According to PBEsol, LaBiTi$_2$O$_6$ in P4/mmm, No. 123 (at 12 GPa) has a D(E) averaged from about 0.2 eV below to about 0.2 eV above E$_F$ of 0.549 states/eV per atom.
According to PBE0, HfTiSn$_3$S$_5$Se$_5$ in P3m1, No. 156 (-2.25% biaxial strain in the (0001) plane) (remark: doubtful: it includes the strain energy of another functional's geometry) has an energy relative to the unstrained structure of 19.40 meV per atom.
At the LDA level, CuAu-type GaInAs$_2$ (+1% biaxial strain in the (001) plane) shows a wavenumber of the lowest-lying optical phonon at the Brillouin zone centre (negative if imaginary) of 56.58 cm^-1.
According to MACE-MPA-0 (machine-learned potential), Re$_3$Pd$_5$ in Pmm2, No. 25 has a K$_0$ of 223 GPa.
At the PBEsol level, MgZnSnO$_4$ in Imma, No. 74 (+2.4% biaxial strain in the (001) plane, other dimensions held) shows a mean nearest-neighbour distance of 2.033 Å, a shortest bond length from Zn to its first coordination sphere of 2.117 Å and a maximum first-shell Zn–neighbour separation r$_{max}$ of 2.146 Å.
According to LDA, InAlS$_3$ in P6$_3$/mmc, No. 194 (remark: without LO-TO splitting) has a highest-frequency Γ mode without LO–TO splitting of 457 cm^-1.
At the PET-MAD-S 1.6 (machine-learned potential) level, Ir$_2$Pd in I4/mmm, No. 139 (-4.5% uniaxial strain along [001]) shows an energy relative to the unstrained structure of 25.51 meV per atom and a longitudinal stress in uniaxial tension (+) or compression (−) of -12.14 GPa.
At the PBE level, ZnRuP$_2$ in R3m, No. 160 (+2.4% biaxial strain in the (0001) plane) shows a calculated VBM–CBM gap of 0.0 eV.
At the PBE level, Ag3VO4 in C2/c shows a m$_e$* of 1.25 m0.
At the PBE level, Zr$_6$NiZn in Pm-3, No. 200 (+1.6% uniaxial strain along [111]) shows a D(E) averaged from about 0.2 eV below to about 0.2 eV above E$_F$ of 1.280 states/eV per atom, an energy relative to the unstrained structure of 0.448 meV per atom and a longitudinal stress in uniaxial tension (+) or compression (−) of 0.550 GPa.
According to PET-OMAD-S (machine-learned potential), W5MoN6 in P-6m2 (at 10 GPa) has a cell volume per atom of 10 Å3/atom.
According to PBE+U, Mn$_5$CoO$_8$ in C2/m, No. 12 has an a-axis length of 19.92 Å, a cell parameter along the b axis of 6.339 Å, a c-axis lattice parameter of 5.227 Å and a conventional unit cell angle β of 101.8 degrees.